compound; space group; system; theory; remark; result
Ni₂CoScB₂; Cccm, No. 66; -; LDA; doubtful: it includes the strain energy of another functional's geometry; energy of mixing ΔE_mix (reference states: ScCo₃B₂ and ScNi₃B₂, both in space group P6/mmm) -19.14 meV/atom
Rh₇Nb; Fm3̄m, No. 225; -; GFN1-xTB (tight binding); -; volume 14 A^3/atom
Nb₂TiHfSe₈; C2/m, No. 12; -; r2SCAN+D3(BJ); -; enthalpy of formation -1.2 eV per atom
Bi₂O₂Se; I4/mmm, No. 139; +4.5% shear strain between [001] and [110]; HSE06; -; "avg. NN distance r_NN 2.451 Å; shortest center-to-vertex distance in the Se coordination polyhedron 3.140 Å; maximum distance from Se to its first-shell neighbors 3.876 Å"
o-MAX AlMo₂TiC₂; -; -; PBEsol; -; volume 12 A^3/atom
Sr2GeO4; I4/mmm; +0.5% biaxial strain in the (001) plane; r²SCAN; -; strain perpendicular to the (001) plane -0.332 %
MgSbTe2Br; C2/m; -; LDA; -; volume 30 A^3/atom
Sc2Zn3Al; Cm; -; HSE06; -; volume 18 A^3/atom
Ag₂K₆IBr₃; C2, No. 5; -; PET-MAD-S 1.6 (machine-learned potential); -; enthalpy of formation -1.3 eV per atom
ZrCoNiZn; F-43m; -0.5% uniaxial strain along [111]; PET-OMat-S (machine-learned potential); -; volume 14 A^3/atom
Au₂AsPO₈; C2, No. 5; +2.4% uniaxial strain along [010]; PBEsol; -; volume 15 A^3/atom
In₂CuAgAu₂; P4̄m2, No. 115; -; PET-OMat-S (machine-learned potential); without LO-TO splitting; highest phonon wavenumber at q = 0 (without LO–TO splitting) 150 cm⁻¹